Computed values

## β-Si3N4(0001) with 6.0 NH2 and 6.0 NH per nm², reaction N-H* + SiMe3Cl → N-SiMe3* + HCl (first ligand exchange), 1.50 nm² cell
transition-state theory on ωB97M-V//r²SCAN+rVV10 with a CCSD(T) cluster correction results
remark: r2SCAN+rVV10 missed its lab check on barriers
log10 of the number of barrier crossings per second per free site from the gas at 1 Torr, 100 °C: -8.4
log10 of the number of barrier crossings per second per free site from the gas at 1 Torr, 200 °C: -6.7
log10 of the number of barrier crossings per second per free site from the gas at 1 Torr, 300 °C: -5.7
log10 of the number of barrier crossings per second per free site from the gas at 1 Torr, 400 °C: -4.9
log10 k (s⁻¹) for barrier crossing from the adsorbed state, 100 °C: -2.2
log10 k (s⁻¹) for barrier crossing from the adsorbed state, 200 °C: 0.6

## otherwise hydrogen-covered silicon (001)-(2×1) surface, reaction SiH3Cl(g) → SiH3* + Cl* (dissociative adsorption) at neighbouring atoms of two dimers in one row (bare Si and bare Si), 2.36 nm² supercell
transition-state theory on r²SCAN+rVV10 results
remark: this method missed its lab check on barriers
log10 of the number of barrier crossings per second per free site from the gas at 1 Torr, 400 °C: 2.0
log10 of the number of barrier crossings per second per free site from the gas at 1 Torr, 600 °C: 2.1
log10 of the number of barrier crossings per second per free site from the gas at 1 Torr, 800 °C: 2.2
log10 of the number of barrier crossings per second per free site from the gas at 1 Torr, 1000 °C: 2.2
log10 k (s⁻¹) for barrier crossing from the adsorbed state, 400 °C: 10.0
log10 k (s⁻¹) for barrier crossing from the adsorbed state, 600 °C: 10.4

## otherwise H-covered Si(110), reaction Si2H6(g) → SiH3* + SiH3* (dissociative adsorption) at two bonded surface atoms (bare Ge and bare Ge), 1.25 nm² cell
transition-state theory on rev-vdW-DF2//r²SCAN+rVV10 results
remark: r2SCAN+rVV10 missed its lab check on barriers
log10 of the number of barrier crossings per second per free site from the gas at 1 Torr, 400 °C: -2.3
log10 of the number of barrier crossings per second per free site from the gas at 1 Torr, 600 °C: -1.4
log10 of the number of barrier crossings per second per free site from the gas at 1 Torr, 800 °C: -0.8
log10 of the number of barrier crossings per second per free site from the gas at 1 Torr, 1000 °C: -0.3
log10 k (s⁻¹) for barrier crossing from the adsorbed state, 400 °C: 5.5
log10 k (s⁻¹) for barrier crossing from the adsorbed state, 600 °C: 6.9

## H/Ge(100)-(2×1) with H-Ge-Ge-H dimers, etch step (*Ge)2(*GeH)GeF + HF(g) → (*Ge)2GeF2 + *GeH2 (HF breaking the Ge-Ge dimer bond), cell area 1.28 nm²
transition-state theory on rev-vdW-DF2//r²SCAN+rVV10 results
remark: r2SCAN+rVV10 missed its lab check on barriers
decadic logarithm of the barrier-crossing frequency per vacant site in s⁻¹ from the gas at 1 Torr and 25 °C: -10.3
decadic logarithm of the barrier-crossing frequency per vacant site in s⁻¹ from the gas at 1 Torr and 250 °C: -4.4
decadic logarithm of the barrier-crossing frequency per vacant site in s⁻¹ from the gas at 1 Torr and 600 °C: -1.2
log₁₀ of the surface reaction rate constant k (s⁻¹) from the adsorbed state at 25 °C: -7.6
log₁₀ of the surface reaction rate constant k (s⁻¹) from the adsorbed state at 250 °C: 1.1
log₁₀ of the surface reaction rate constant k (s⁻¹) from the adsorbed state at 600 °C: 5.7

## hydroxylated (101) face of α-cristobalite (SiO2) bearing 4.9 Q³ silanols per nm², etch step (*O)3Si(NH2) + HF(g) → (*O)3SiF + NH3(g) (HF replacing NH2), cell area 1.63 nm²
transition-state theory on HSE06-D3(BJ)//r²SCAN+rVV10 with a ωB97M-V cluster correction results
remark: r2SCAN+rVV10 missed its lab check on barriers
decadic logarithm of the barrier-crossing frequency per vacant site in s⁻¹ from the gas at 1 Torr and 250 °C: -1.0
decadic logarithm of the barrier-crossing frequency per vacant site in s⁻¹ from the gas at 1 Torr and 600 °C: 0.3
log₁₀ of the surface reaction rate constant k (s⁻¹) from the adsorbed state at 25 °C: -4.6
log₁₀ of the surface reaction rate constant k (s⁻¹) from the adsorbed state at 250 °C: 2.9
log₁₀ of the surface reaction rate constant k (s⁻¹) from the adsorbed state at 600 °C: 6.9

## clean silicon (001) 2×1 surface with one carbon atom in the nearest like top-layer site not bonded to the site, reaction SiH2Cl2(g) → SiHCl2* + H* (dissociative adsorption) at the two atoms of one dimer (bare Si and bare Si), 2.36 nm² supercell
transition-state theory on r²SCAN+rVV10 results
remark: this method missed its lab check on barriers
log10 of the number of barrier crossings per second per free site from the gas at 1 Torr, 400 °C: 2.7
log10 of the number of barrier crossings per second per free site from the gas at 1 Torr, 600 °C: 2.4
log10 of the number of barrier crossings per second per free site from the gas at 1 Torr, 800 °C: 2.3
log10 of the number of barrier crossings per second per free site from the gas at 1 Torr, 1000 °C: 2.2
log10 k (s⁻¹) for barrier crossing from the adsorbed state, 400 °C: 10.4
log10 k (s⁻¹) for barrier crossing from the adsorbed state, 600 °C: 10.7

## clean TiO2-terminated (001) surface of tetragonal SrTiO3, etch step Cl2(g) → Cl (on 1 O and 1 Ti) + Cl (on 1 Ti) (Cl2 breaking its Cl-Cl bond), 1.21 nm² supercell
transition-state theory on RPBE//r²SCAN+rVV10 results
remark: not checked against measurements; a lower path may exist
common logarithm of the reaction frequency per free site in s⁻¹ at 25 °C, gas supplied at 1 Torr: -6.2
common logarithm of the reaction frequency per free site in s⁻¹ at 250 °C, gas supplied at 1 Torr: -2.8
common logarithm of the reaction frequency per free site in s⁻¹ at 600 °C, gas supplied at 1 Torr: -0.8
log10 k (k in s⁻¹) at 25 °C, starting from the adsorbed state: 3.0